Simulation summary

Formula  Space group  System  Functional  Result  experimental value
Cs2RbAgF4  Immm  -  LDA  mean electron effective mass 0.69 m_e  -
LaLuS3  Cmcm  -  MACE-MPA-0 (machine-learned potential)  bulk modulus 73 GPa  -
SnPtO4  P2/m  -  PBEsol  lattice constant a 4.595 Å; lattice constant b 3.200 Å; lattice constant c 4.672 Å; density 9.134 g/cm³; mean distance to the nearest neighbour 2.008 Å; β of the conventional cell 90.48 °  -
InGaAlN3  P3m1  +2% uniaxial strain parallel to [0001]  r²SCAN  lattice constant a 3.250 Å; lattice constant c 8.243 Å; density 5.582 g/cm³; mean distance to the nearest neighbour 1.955 Å; shortest distance from In to its first shell of neighbours 2.095 Å; longest distance from In to its first shell of neighbours 2.214 Å  -
ordered Hf0.5Zr0.5O2  Pc  -1% (001) biaxial strain  r²SCAN  longest distance from Zr to its first shell of neighbours 2.250 Å; strain normal to the (001) plane 0.672 %  -
Sc4Ga3Si5  Cm  -  PBEsol  formation energy -0.54 eV/atom  -
DyYTi4Co4  Cmmm  -  PBEsol  mean distance from Dy to its 16 nearest neighbours 3.142 Å  -
chromium aluminum carbide  C2/m  -  PBEsol+SOC  calculated band gap 0.00 eV  Cr2AlC (MAX phase): band gap 0 eV (metallic, no gap)